DFT results

According to PBEsol, La4GeC4 (Cc) has a magnetic moment per atom of 0.00 Bohr magnetons per atom.

According to r²SCAN, Ti2AlC MAX phase (P63/mmc) has a magnetic moment per atom of 0.00 Bohr magnetons per atom.

According to r²SCAN, KB4N4Cl (P3m1) has a magnetic moment per atom of 0.00 Bohr magnetons per atom.

At the PBE level, Zr4PdZn (Cmmm) shows a magnetic moment per atom of 0.00 Bohr magnetons per atom.

At the r2SCAN+rVV10 level, NaLiZn2Sb2 (P-4m2) shows a magnetic moment per atom of 0.00 Bohr magnetons per atom.

According to r²SCAN, AlVO4 (Imma) has a magnetic moment per atom of 0.00 Bohr magnetons per atom.

According to r2SCAN+rVV10, MgSeS (P213) has a magnetic moment per atom of 0.00 Bohr magnetons per atom.

At the r2SCAN+rVV10 level, Ba2CdCl6 (P-62m) shows a magnetic moment per atom of 0.00 Bohr magnetons per atom.

According to r2SCAN+rVV10, CsI3Br (P-6m2) has a magnetic moment per atom of 0.00 Bohr magnetons per atom.

According to r²SCAN, Li2CaSi (Fm-3m) has a magnetic moment per atom of 0.00 Bohr magnetons per atom.

At the HSE06 level, LiNbO3-type ZnSnO3 shows a magnetic moment per atom of 0.00 Bohr magnetons per atom.

According to r²SCAN, Li3Ga4 (P-4m2) has a magnetic moment per atom of 0.00 Bohr magnetons per atom.